Computed values

Task: estimate the r2SCAN with half a core hole result for an O atom (neighbours Ga at 1.79 Å (which has 4 O), In at 2.00 Å (4 O); 2.5 Å from the defect) at an O vacancy (charge +2; the missing O was bonded to 4 Ga; nearest metals Ga at 2.2 Å, Ga at 2.3 Å, Ga at 3.1 Å, Ga at 3.1 Å and Ga at 3.1 Å) in amorphous In-Ga oxide (In:Ga = 1:5) (remark: such values missed their lab check; a learned potential made the glass; includes a lasting rearrangement of the glass).
Answer: chemical shift of the O K absorption edge onset vs. the same atom with the defect absent -1.84 eV and O K-edge absorption centroid shift relative to the same atom without the defect -0.47 eV

Task: estimate the HSE06//r2SCAN+rVV10 result for initially bare anatase TiO2(001) after replacing 5.5 O per nm² with S (1.28 nm² supercell) (remark: the starting surface has a lower form).
Answer: ΔE_vac vs. the unmodified surface (referenced to the potential deep in the slab) 1.46 eV